First-principles data

We ran DFT-PBEsol on molybdenum trioxide [P4/nmm, no. 129] and found that its formation energy is -2.0 eV/atom. In the lab, MoO3 (Pnma) shows a formation enthalpy of -755.3 kJ/mol (298 K).
When Ge2HfO16Si4Sn [C2, no. 5] is calculated with DFT-PBE, the electron effective mass is 0.75 m_e.
When the tungsten mononitride (10-10) surface [P6_3mc, no. 186] (7.5 Å thick film) is calculated with DFT (LDA), the density of states within about 0.4 eV of the Fermi level is 0.570 states/eV per atom.
We ran DFT-r2SCAN on an ultrathin sheet of Ga4S3Te (remark: doubtful) and found that its ionization potential is 5.9 eV.
We ran PBE+D4 on BaSr2Cl6 [P-6] (remark: doubtful) and found that its hole mass (harmonic mean over directions) is 1.410 m_e.
When a neutral vacancy on the F sublattice (site 2 of 3) in F6LiNa5 [P-3m1, no. 164] (supercell size: 36 atoms) is calculated with DFT-PBE, the largest spin moment on one atom is 0.021 μB.
When Ag on the Al site in AlZn [P-6m2, no. 187] (on 1 of 18 sublattice sites) is calculated with PBE+D3 (remark: doubtful: it includes the strain energy of another functional's geometry), the substitution energy is -0.3 eV.
We ran LDA (VWN) on Cu2Y3 [P6_3/m, no. 176] and found that its density of states within about 0.4 eV of the Fermi level is 1.152 states/eV per atom.